Simulation summary

Calculations on monoclinic ordered Mg0.5Zn0.5SiP2 in Pc with r2SCAN+rVV10 yield a rigidity modulus of 45 GPa and a Young's modulus of elasticity of 115 GPa.
With r2SCAN+U, we obtain for Al2MnO4 spinel (temperature: 300) (remark: without scattering by spins) a maximum directional κ_L at 300 K from the r2SCAN+U phonon Boltzmann transport equation of 18.82 W m⁻¹ K⁻¹, an average κ_L at 300 K without isotope scattering (r2SCAN+U, phonon BTE) of 18.84 W m⁻¹ K⁻¹, a κ_L along a at 300 K (BTE, r2SCAN+U) of 18.82 W m⁻¹ K⁻¹, a b-axis κ_L at 300 K from the phonon BTE with r2SCAN+U of 18.82 W m⁻¹ K⁻¹ and a lattice thermal conductivity along the c axis at 300 K (BTE, r2SCAN+U) of 18.82 W m⁻¹ K⁻¹.
With Boltzmann equation in PET-MAD, on a structure that the potential relaxed and DFT didn't, we obtain for Ca5Si2N6 in C2/m (temperature: 300) an average κ_L at 300 K (MLIP, BTE) of 1.99 W m⁻¹ K⁻¹, a highest principal lattice thermal conductivity at 300 K from the Peierls–Boltzmann equation with a machine-learned force field of 2.55 W m⁻¹ K⁻¹, a lattice thermal conductivity along the least conductive direction at 300 K (BTE, machine-learned potential) of 1.48 W m⁻¹ K⁻¹, a max-to-min anisotropy ratio of the phonon thermal conductivity at 300 K from BTE calculations with a machine-learned force field of 1.72, an average isotopically pure lattice thermal conductivity at 300 K (BTE, machine-learning potential) of 2.00 W m⁻¹ K⁻¹ and an average phonon broadening relative to mode frequency at 300 K from the BTE with a machine-learning force field of 3.65 %.
With r2SCAN, we obtain for trigonal B4N3Sc5 in P-3m1 (spin-orbit: if heavy) an electrical resistivity of a square nanowire 8 nm wide at 300 K (r2SCAN, with any SOC correction) of 32.9 uOhm cm.
Calculations on cubic ReTa2W in Fm-3m (wavelength: 633, thickness: 10) with r2SCAN yield a b* (yellowness/blueness) of 2, a chroma √(a*² + b*²) of 3, an α_sol (flat surface) of 39 %, a light transmittance τ_v of a layer of thickness 10 nm under daylight illumination of 25 %, a hyperbolic bandwidth of 0.00 eV and a reflectance contrast between polarisations at 633 nm of 0 points.
With r2SCAN, we obtain for cubic AgCd3 in Pm-3m a bulk modulus of 68 GPa.
With HSE06, we obtain for CaHf2O2N2 in R-3m a calculated smallest direct band-gap energy E_g,dir of 3.45 eV.
Calculations on the (111) surface plane of monoclinic F6NOP in P2_1 with r2SCAN+rVV10 yield a γ_surf of 0.2 J/m2.
With r2SCAN, we obtain for the (10-10) surface plane of trigonal B6CrLi2MgP12Re2 in P31m (without spin polarization) a γ_surf of 2.1 J/m2.
With r2SCAN, from the Fermi surface, we obtain for Cu4HgSn in F-43m an average plasma frequency ω_p of 6.47 eV.
With r2SCAN's bands fitted to HSE06's (with spin-orbit coupling), we obtain for monoclinic AgGaMgSe3 in Cm a HSE06 band gap of the underlying bands, including spin–orbit coupling of 1.30 eV.
Calculations on orthorhombic Ca5Sb2Te2 in Cmce with strained cells' stresses (r2SCAN+rVV10) yield a longitudinal (P-wave) modulus fed into AMSET of 72 GPa.